Computed values

Calculations on a Si atom (bonded to 1 H at 1.68 Å and 4 Si at 2.35 to 2.51 Å; bonded to the added H; 7.8 Å into the Si from the interface) at interstitial H (charge -1; 8.8 Å into the Si from the interface) in a stack of SiO2 on Si(001) under 1.5% biaxial tension with DFT-HSE06 (remark: one small model of the interface) yield a ground-state intrinsic atomic orbital charge q_IAO of Si of 0.08 e.